Computed values

compound	space group	system	functional	remark	result
MgAuSb	-	thin (110)-oriented layer, slab thickness of about 11 Å, indexed in the ordered cell, Mg atoms nearest the surface replaced with Zn	vdW-DF2	-	density of states within about 0.2 eV of the Fermi energy 0.207 states/eV per atom
Co2Ni3Cu2	I4mm	-	DFT-PBEsol	-	ΔE_f 0.03 eV atom⁻¹
orthorhombic Ga₃NAsSb	Imm2, #44	(010)-oriented surface, 9.8 Å thick film	DFT-r2SCAN	-	density of states within about 0.2 eV of the Fermi energy 0.172 states/eV per atom
tetragonal ScPt₂Zn	I4/mmm, #139	neutral zinc vacancy defect, vs. pure elements, 32 atoms/cell	DFT-r2SCAN	-	defect formation energy 1.36 eV
monoclinic In₃Ga₅P₂As₆	Cm, #8	bismuth atom occupying an arsenic lattice site (site 2 of 6), site fraction 1/18	BEEF-vdW	-	theoretical HOMO-LUMO energy gap ΔE_HL 0.000 eV
perovskite YVO₃	Pnma, #62	chlorine atom occupying an oxygen lattice site (5-fold site), site fraction 1/24	r²SCAN+rVV10	doubtful: it includes the strain energy of another functional's geometry	substitutional energy 4.04 eV
trigonal GaPbIO₆	P312, #149	-	DFT-r2SCAN	-	ΔE_f -1.11 eV atom⁻¹
orthorhombic GeSi₁₁	C222, #21	arsenic atom occupying a germanium lattice site, site fraction 1/4	optB88-vdW	doubtful: it includes the strain energy of another functional's geometry	substitutional energy 0.51 eV
triclinic InAlPAs	P1, #1	neutral aluminum vacancy defect (next to 3 As and 1 P), vs. pure elements, 32 atoms/cell	SevenNet-0 (machine-learned potential)	-	defect formation energy 2.65 eV
cubic Ti₆InBi	Pm3̄, #200	neutral helium interstitial, vs. pure elements, 32 atoms/cell	DFT-r2SCAN	-	defect formation energy 2.68 eV
orthorhombic TiTa₅W₆	Immm, #71	-	EAM (force field)	-	bulk elastic modulus 234 GPa
tetragonal UNi₂P₂	I4/mmm, #139	-	WC	-	density of states within about 0.4 eV of the Fermi energy 1.619 states/eV per atom; largest local spin magnetic moment μ_spin 0.000 μ_B